| Compound | Space group | Case | Method | Remark | Net moment [μB/atom] | experimental value |
|---|---|---|---|---|---|---|
| CuPtCo₄ | Pmm2 | - | optB88-vdW | - | 1.13 | - |
| UPt | Cmcm | +3.6% biaxial strain in the (001) plane | PBEsol | doubtful: a label or description may not fit the structure that was computed | 0.61 | unstrained UPt (CrB type, Cmcm): saturation moment per atom 0.113 μB |
| TaMoCo4Al2 | P4/mmm | +1.5% biaxial strain in the (001) plane | r2SCAN | - | 0.62 | - |
| alpha-VSr₂O₄ | - | +0.75% (001) biaxial strain | PBEsol | - | 0.12 | - |
| Pu₄As₃P | Pm3̄m | (001) plane strained biaxially by +1.5%, remaining dimensions unchanged | AM05 | - | 2.49 | - |
| MnCuS2 | R-3m | - | PBEsol | - | 0.51 | - |
| FeLiSe₂ | I4̄2d | - | HSE06 | not the ground state | 0.75 | - |
| oxygen | P4₂/mnm | at 8 GPa | r²SCAN+D4 | - | 1.00 | - |
| In₂Au₂Co | P3̄m1 | - | LDA | - | 0.34 | - |
| CoCaSb₂ | P4/nmm | - | LDA+SOC | - | 0.14 | - |
| MnCo2Ni9 | P4/mmm | - | TM | - | 1.08 | - |
| Ni₄PdPtFe₂ | P4/mmm | - | r2SCAN | - | 1.30 | - |
| FeCs₂BrF₆ | I4/mmm | magnetic moments reversed on every other (001) plane | PBEsol | - | 0.00 | - |
| NiInCo₄ | P6̄m2 | - | PBEsol | - | 1.18 | - |
| YNi2O6 | P-31m | - | r2SCAN | - | 0.11 | - |
| Pt₃Co₇Fe₂ | Cm | - | HSE06 | - | 1.77 | - |